- trigonal Sr3Ni2PuO9 (P-3m1): r²SCAN+U formation energy from the elements -2.4 eV atom⁻¹
- tetragonal Zr3Co2Ru (P4/mmm): DFT (r2SCAN) dip position in the reflection spectrum 560 nm, reflectivity at the dip wavelength 48 %
- Cs5GeAs3 (Pnma): r²SCAN+rVV10 germanium electric field gradient (V_zz) 13.0 ×10²¹ V/m², η of the EFG at Ge 0.07, Ge NQCC (absolute value) 61.7 MHz, maximum germanium nuclear quadrupole resonance (NQR) frequency 10.3 MHz
- orthorhombic La2Rh3Ir2B4 (Fmmm): DFT (r2SCAN) formation energy from the elements -0.8 eV atom⁻¹
- double perovskite Ca2ScTaO6: DFT (r2SCAN) electron occupation of the 3d subshell per scandium atom 1.2, centroid of the occupied Sc 3d PDOS (E_VBM = 0) -2.27 eV, electron occupation of the 5d subshell per tantalum atom 2.4, centroid of the occupied Ta 5d PDOS (E_VBM = 0) -3.24 eV, electron occupation of the 2p subshell per oxygen atom 5.1, centroid of the occupied O 2p PDOS (E_VBM = 0) -1.66 eV
- CaRh2In2 (P4/mbm): DFT (r2SCAN) unscreened free-electron (Drude) plasma energy 4.18 eV, lowest plasmon energy ħω_pl 11.83 eV, plasmonic quality factor −ε_1/ε_2 at 633 nm 0.07, solar absorptance of an opaque sample 48 %, T_vis of a 10 nm film 34 %, bandwidth of hyperbolic dispersion 0.00 eV
- monoclinic LaNp4O12 (C2/m): hybrid DFT (HSE06) calculated minimum direct band gap 2.04 eV
- tetragonal Tl5S2Br (I4/mcm): r²SCAN+rVV10 calculated E_gap 0.6 eV
- rhombohedral Pd6Zn (R-3m): DFT (r2SCAN) (remark: elastically unstable) elastic stiffness C11 230 GPa, elastic stiffness C12 165 GPa, elastic stiffness C13 120 GPa, elastic stiffness C33 275 GPa, elastic stiffness C44 17.1 GPa, elastic stiffness C14 43.0 GPa
- tetragonal Ga5Al2 (P4/mbm): DFT (r2SCAN) N_4s(E_F) of Ga in states/(eV·Ga atom) 0.092, N_4p(E_F) of Ga in states/(eV·Ga atom) 0.26, N_3p(E_F) of Al in states/(eV·Al atom) 0.16
- orthorhombic RbPbBr3 (Pnma): r²SCAN+rVV10 average Rb Bader charge 0.85 e, average Pb Bader charge 1.18 e, average Br Bader charge -0.68 e
- tetragonal CaLaNiO4 (I4mm): r²SCAN+U density of states at the Fermi level 0.12 per eV per atom
- orthorhombic Sr3Au4Ga4 (Immm): DFT (r2SCAN) (remark: metallic, and in good metals electrons carry most of the heat) ratio of bulk modulus to shear modulus 3.02, P-wave velocity V_P 3.27 km/s, transverse sound velocity 1.57 km/s, Debye velocity 1.76 km/s, T_D 183 K, minimal lattice thermal conductivity (k_min) 0.43 W/(m K)
- tetragonal Na2PbF6 (P42/mnm): DFT (r2SCAN) sodium electric field gradient (V_zz) 0.48 ×10²¹ V/m², η of the EFG at Na 0.73, Na NQCC (absolute value) 1.20 MHz, maximum sodium nuclear quadrupole resonance (NQR) frequency 0.650 MHz, lead electric field gradient (V_zz) -8.85 ×10²¹ V/m², η of the EFG at Pb 0.98
- orthorhombic Ti2ZnN (Cmcm): DFT (r2SCAN) closest Ti–N contact distance 2.06 Å, d_NN(Zn–Zn) 2.45 Å
- monoclinic MnP2O7 (P21): r²SCAN+U n-type DOS effective mass 5.6 m₀, effective density of states for electrons at T = 300 K 3.4e+20 per cm³, energy distance to the next-lowest conduction band with the same spin orientation 0.04 eV, effective mass of holes 14 m₀, hole density-of-states effective mass 14 m₀, N_v at 300 K 1.3e+21 per cm³
- BaTe3O7 (P21/c): DFT (r2SCAN) bandgap pressure coefficient α_P -27.4 meV/GPa, calculated volume deformation potential of the band gap a_V 1.00 eV, calculated direct-gap volume deformation potential a_V 0.86 eV, bulk modulus (K) 36.6 GPa
- monoclinic Ba2SrB2S6 (C2/m): r²SCAN+rVV10 bandgap pressure coefficient α_P -12.3 meV/GPa, calculated volume deformation potential of the band gap a_V 0.52 eV, calculated direct-gap volume deformation potential a_V 0.20 eV, bulk modulus (K) 41.9 GPa
- rhombohedral SrCu2Al (R3m): DFT (r2SCAN) formation energy from the elements -0.2 eV atom⁻¹
- NiSnTeO6 (P-31c): r²SCAN+U shifted to the HSE06 gap ordinary index n_o at 589 nm (E ⊥ c) 2.02, refractive index n_c at 589 nm 1.95
- GaSiTe3 (C2/m): r²SCAN+rVV10 bandgap pressure coefficient α_P -88.5 meV/GPa, calculated volume deformation potential of the band gap a_V 1.47 eV, bulk modulus (K) 16.6 GPa
- orthorhombic CaLaZnSi3 (Fmmm): DFT (r2SCAN) interband imaginary permittivity ε″ at 0.5 eV 60, interband imaginary permittivity ε″ at 0.75 eV 37, interband imaginary permittivity ε″ at 1 eV 28, interband imaginary permittivity ε″ at 1.25 eV 25, interband imaginary permittivity ε″ at 1.5 eV 17, interband imaginary permittivity ε″ at 2 eV 9.1
- orthorhombic Sr2RhAs (Amm2): r²SCAN+rVV10 average volume per atom 27 Å³ per atom
- trigonal Cs3LiCu2Br8 (P-3m1): r²SCAN+rVV10 closest Cu–Br contact distance 2.32 Å, closest Li–Br contact distance 2.72 Å, closest Cs–Br contact distance 3.48 Å